{"formula": "Ti2Mn2LaSr3O12", "sg": "#166", "xc": "r²SCAN+U shifted to the HSE06 gap", "refractive index n (λ → ∞)": 2.50, "ε_∞": 6.27, "RI at 589 nm": 2.88, "birefringence in the long-wavelength limit": 0.492, "589 nm birefringence": 1.805, "energy at which direct absorption first reaches 1 per micrometre [eV]": 1.97}
{"formula": "SrPH", "sg": "#160", "xc": "r²SCAN shifted to the HSE06 gap", "refractive index n (λ → ∞)": 2.38, "ε_∞": 5.65, "RI at 589 nm": 2.64, "birefringence in the long-wavelength limit": 0.074, "589 nm birefringence": 0.151, "energy at which direct absorption first reaches 1 per micrometre [eV]": 2.54}
{"formula": "Tl4HoEr3S8", "sg": "R-3m", "xc": "r²SCAN+rVV10 shifted to the HSE06 gap", "refractive index n (λ → ∞)": 2.59, "ε_∞": 6.69, "RI at 589 nm": 2.76, "birefringence in the long-wavelength limit": 0.090, "589 nm birefringence": 0.111, "energy at which direct absorption first reaches 1 per micrometre [eV]": 3.33}
{"formula": "YCu2ScO4", "sg": "P-3m1", "xc": "r²SCAN shifted to the HSE06 gap", "refractive index n (λ → ∞)": 2.12, "ε_∞": 4.51, "RI at 589 nm": 2.22, "birefringence in the long-wavelength limit": 0.149, "589 nm birefringence": 0.191, "Abbe number V_d": 15}
{"formula": "TiPaLiO5", "sg": "#15", "xc": "r²SCAN shifted to the HSE06 gap+SOC", "refractive index n (λ → ∞)": 1.93, "ε_∞": 3.72, "RI at 589 nm": 1.97, "birefringence in the long-wavelength limit": 0.083, "589 nm birefringence": 0.090, "Abbe number V_d": 33}
{"formula": "PaGeV2O8", "sg": "Cmm2", "xc": "r²SCAN+U shifted to the HSE06 gap", "refractive index n (λ → ∞)": 2.27, "ε_∞": 5.17, "RI at 589 nm": 2.39, "birefringence in the long-wavelength limit": 0.075, "589 nm birefringence": 0.087, "energy at which direct absorption first reaches 1 per micrometre [eV]": 2.63}
{"formula": "YAsP4", "sg": "#11", "xc": "r²SCAN shifted to the HSE06 gap", "refractive index n (λ → ∞)": 3.37, "ε_∞": 11.3, "RI at 589 nm": 3.86, "birefringence in the long-wavelength limit": 0.175, "589 nm birefringence": 0.592, "energy at which direct absorption first reaches 1 per micrometre [eV]": 1.31}
{"formula": "CdTlCsCl6", "sg": "#149", "xc": "r²SCAN+rVV10 shifted to the HSE06 gap", "refractive index n (λ → ∞)": 1.73, "ε_∞": 3.00, "RI at 589 nm": 1.77, "birefringence in the long-wavelength limit": 0.008, "589 nm birefringence": 0.011, "Abbe number V_d": 24}
{"formula": "Ba2YCr2F11", "sg": "P32", "xc": "r²SCAN+U shifted to the HSE06 gap", "refractive index n (λ → ∞)": 1.54, "ε_∞": 2.37, "RI at 589 nm": 1.55, "birefringence in the long-wavelength limit": 0.007, "589 nm birefringence": 0.007, "Abbe number V_d": 76}
{"formula": "K3Rb5H8", "sg": "#166", "xc": "r²SCAN+rVV10 shifted to the HSE06 gap", "refractive index n (λ → ∞)": 1.61, "ε_∞": 2.58, "RI at 589 nm": 1.65, "birefringence in the long-wavelength limit": 0.000, "589 nm birefringence": 0.000, "Abbe number V_d": 17}
{"formula": "ThSrK2S4", "sg": "#10", "xc": "r²SCAN+rVV10 shifted to the HSE06 gap", "refractive index n (λ → ∞)": 2.09, "ε_∞": 4.37, "RI at 589 nm": 2.18, "birefringence in the long-wavelength limit": 0.105, "589 nm birefringence": 0.127, "Abbe number V_d": 16}
{"formula": "RbMnP2O8", "sg": "#2", "xc": "r²SCAN+U shifted to the HSE06 gap", "refractive index n (λ → ∞)": 2.73, "ε_∞": 7.44, "RI at 589 nm": 1.80, "birefringence in the long-wavelength limit": 1.524, "589 nm birefringence": 0.926, "energy at which direct absorption first reaches 1 per micrometre [eV]": 0.69}